DFT results

compound & symmetry & system & functional & remark & energy of formation [eV] \\
\hline
C2Hf2N3Zr3 & Cm, monoclinic & neutral v_{N} center (site 2 of 3), vs. pure elements, 30 atoms/cell & DFT-PBEsol & - & 3.47 \\
Ga2Hf6Zn & P-62m, hexagonal & neutral Ga_{Hf} center (4-fold site), vs. pure elements, 27 atoms/cell & DFT-PBEsol & - & -0.42 \\
Cl6LiRbTe & P312, trigonal & neutral Li_{i} center, vs. pure elements, 27 atoms/cell & r2SCAN+D4 & - & -1.39 \\
Sc4NiCu2Ga & R-3m & neutral Ga vacancy, 32-atom cell, from the pure elements & DFT-r2SCAN & - & 2.05 \\
CoGa3Y4 & Pmm2, orthorhombic & neutral Co_{Ga} center (site 2 of 3), vs. pure elements, 32 atoms/cell & MACE-MPA-0 (machine-learned potential) & - & 1.17 \\
CuNbRu2 & P4/mmm, tetragonal & neutral Ru_{Cu} center, vs. pure elements, 32 atoms/cell & BEEF-vdW & doubtful: it includes the strain energy of another functional's geometry & -0.28 \\
CMo6N3Ti2 & C2, monoclinic & neutral v_{Mo} center (next to 3 N), vs. pure elements, 36 atoms/cell & DFT-r2SCAN & - & 2.57 \\
Ni3Si4Ti & Pm, monoclinic & neutral Ti_{i} center, vs. pure elements, 32 atoms/cell & r2SCAN+rVV10 & doubtful: a label or description may not fit the structure that was computed & -0.77 \\
Ca2Mg5Y & I4/mmm, tetragonal & neutral H_{i} center, vs. pure elements, 32 atoms/cell & DFT-PBEsol & - & -0.60 \\
Ag4Mg8Y & C2/m, monoclinic & neutral v_{Mg} center (14-fold site), vs. pure elements, 26 atoms/cell & DFT-HSE06 & doubtful: it includes the strain energy of another functional's geometry & 1.14 \\
Mo3Se4Te4Ti & P3m1, trigonal & neutral Te_{Se} center (site 4 of 4), vs. pure elements, 36 atoms/cell & DFT-HSE06 & doubtful: it includes the strain energy of another functional's geometry & 0.72 \\
Cs2ZrO3 & Cmcm & neutral Zr vacancy, 36-atom cell, from the pure elements & DFT-PBEsol & - & 15.80 \\
AuPd & C2/m, monoclinic & neutral v_{Pd} center, Pd-rich limit, 36-atom supercell & DFT-PBEsol & - & 1.16 \\
Sc4TiAs5 & I4/m & neutral As vacancy (next to 4 Sc and 2 Ti), 40-atom cell, from the pure elements & N12 & doubtful: it includes the strain energy of another functional's geometry & 2.76 \\
Y4Zn3Ga & R-3m & neutral Y vacancy (next to 1 Ga and 7 Zn), 32-atom cell, from the pure elements & DFT-HSE06 & doubtful: it includes the strain energy of another functional's geometry & 2.44 \\
PdSnZr & P63/mmc, hexagonal & neutral Pd_{Sn} center, vs. pure elements, 36 atoms/cell & DFT-HSE06 & doubtful: it includes the strain energy of another functional's geometry & -0.29 \\